GaIn$_2$Y$_6$P$_3$ in C2/m, (010) plane strained biaxially by +0.5%
functional: PBEsol
theoretical band-gap energy: 0.00 eV

RhIrBaO$_6$ in P312, uniaxially strained by -0.5% along [0001]
functional: HSE06
lowest optical phonon frequency at Γ (imaginary shown as negative): 81.83 cm⁻¹

dolomite-type BaB$_2$SnO$_6$, (0001) plane strained biaxially by -1%
functional: PET-OMAD-S (machine-learned potential)
cell volume per atom: 12.8 Å^3/atom

Pb$_4$PdPt in P4/mmm
functional: PET-OMAD-S (machine-learned potential)
remark: without LO-TO splitting
highest optical phonon frequency at Γ: 114 cm⁻¹

InAg$_4$La in Cmmm
functional: PBEsol
cell volume per atom: 21.2 Å^3/atom

SnCoLa$_3$ in Pm$\bar{3}$m
functional: SevenNet-l3i5 (machine-learned potential)
ΔH$_f$: -0.48 eV atom⁻¹

niobium monoxide (NbO) in Pm$\bar{3}$m, uniaxially strained by -0.5% along [111]
functional: PET-OMat-S (machine-learned potential)
E$_{strain}$: 0.250 meV per atom
uniaxial stress (+ tensile, − compressive): -1.283 GPa

PtLiAgSb in F-43m
functional: RPA@r2SCAN
ΔH$_f$: -0.37 eV atom⁻¹

Zn$_3$Mg$_2$S$_4$Te in R3m, (0001) plane strained biaxially by -1.5%
functional: HSE06
ε$_{zz}$ (z normal to the (0001) plane): 0.924 %

In$_2$AuIrMg$_4$ in P$\bar{6}$m2
functional: HSE06
ΔH$_f$: -0.39 eV atom⁻¹

Cu3In3SeS5 in P31m
functional: r2SCAN
remark: without LO-TO splitting
highest optical phonon frequency at Γ: 341 cm⁻¹

Sn$_2$CdPbSe$_4$ in C2/m, (010) plane strained biaxially by +1.5%
functional: HSE06
longest Pb–neighbour distance in the first coordination sphere: 3.112 Å
ε$_{zz}$ (z normal to the (010) plane): -1.108 %

Sn$_3$S$_4$Te$_2$ in P3m1
functional: r2SCAN+rVV10
DOS within ~0.2 eV of E$_F$: 0.230 states/eV per atom

HfTi3S8 in R-3m
functional: PBEsol
Debye temperature from elastic constants: 343.3 K

K$_2$TeS$_2$ in Cmc2$_1$
functional: HLE16
average ε$_∞$: 4.229
mean long-wavelength refractive index: 2.057

FeNiZn2 in P4/mmm
functional: SevenNet-0 (machine-learned potential)
remark: doubtful: it relaxed to a cell whose proportions differ from the given one's by over 8%
elastic stiffness c44: 63.54 GPa
Voigt-Reuss-Hill Poisson ratio ν$_{VRH}$: 0.354
isotropic aggregate V$_P$: 4.848 km/s
v$_t$ (polycrystal): 2.302 km/s
Debye temperature from elastic constants: 332.5 K

Sn$_2$In$_7$ in P$\bar{3}$1m, (11$\bar{2}$0) biaxial strain, ε$_∥$ = +1.6%, ε$_⊥$ = 0
functional: OFR2
E$_{strain}$: 3.530 meV per atom
mean in-plane stress (negative in compression): 1.403 GPa

NaH$_2$I in Pmmn
functional: AM05
average ε$_∞$: 2.455
mean long-wavelength refractive index: 1.567

In$_2$VNb$_5$ in I4/mmm
functional: HSE06
B$_0$: 153 GPa

Al$_2$CuPt$_3$ in P4/mmm
functional: HSE06
remark: without LO-TO splitting
highest optical phonon frequency at Γ: 320 cm⁻¹

D022 vanadium trialuminide in I4/mmm, uniaxially strained by +1.6% along [100]
functional: MACE-MPA-0 (machine-learned potential)
remark: without LO-TO splitting
highest optical phonon frequency at Γ: 325 cm⁻¹

SiGe in P$\bar{3}$m1
functional: r2SCAN
theoretical minimum direct energy gap: 0.406 eV

magnesium boron nitride (Mg$_3$BN$_3$) in P4/mmm, uniaxially strained by -1% along [001]
functional: r2SCAN
lowest optical phonon frequency at Γ (imaginary shown as negative): 151.4 cm⁻¹

Cu$_2$SiS$_2$Te in Imm2, at 4 gigapascals
functional: HSEsol
theoretical minimum direct energy gap: 1.917 eV